At the DFT-LDA level, LiScNiSi (No. 216) shows a K<sub>0</sub> of 130 GPa.

According to MACE-MPA-0 (machine-learned potential), PtCoAl (No. 12) has a K<sub>0</sub> of 192 GPa.